Calculated properties

At the r2SCAN+rVV10 level, TaP(001) on top of CaMoO4(001) shows an interface dipole of 0.37 eV.
According to r2SCAN+rVV10, a bilayer with arsenene on top of MgAl2Se4 has an interface dipole of 0.101 eV.
At the r2SCAN+rVV10 level, a bilayer with SnS on top of BiI3 shows an interface dipole of -0.006 eV.
At the r2SCAN+rVV10 level, Pnma SrSnO3(001) on F-43m BP(110) shows an interface dipole of -1.82 eV.
At the r2SCAN+rVV10 level, F-43m AlSb(100) on I-42d CdSnAs2(100), fit 3 shows an interface dipole of 0.79 eV.
At the r2SCAN+rVV10 level, a bilayer with HfSSe on top of PdSe2 shows an interface dipole of 0.028 eV.
According to r2SCAN+rVV10, I41/amd Mo2N(101) on C2/c VS4(11-1) has an interface dipole of -0.97 eV.
At the r2SCAN+rVV10 level, HgI2 on Sb2Te2Se shows an interface dipole of 0.064 eV.
According to r2SCAN+rVV10, Fd-3m Ca2Nb2O7(110) on Pnma GeSe(001) has an interface dipole of -0.43 eV.
According to r2SCAN+rVV10, MoSeTe on BiClTe has an interface dipole of -0.035 eV.
According to r2SCAN+rVV10, I4/mmm Bi2O2Te(103) on R-3m RbPrSe2(10-11) has an interface dipole of 0.98 eV.
According to r2SCAN+rVV10, Bi2O2Se(112) on top of K2PdCl4(201) has an interface dipole of 0.24 eV.